Calculated properties

PET-OMat-S (machine-learned potential) gives CuHg$_{2}$GaTeSe$_{2}$S (#1) a volume of 26.9 Å³ per atom.
PET-OMat-S (machine-learned potential) predicts that CaMnCr$_{4}$Se$_{8}$ (#216) has a volume of 23.1 Å³ per atom.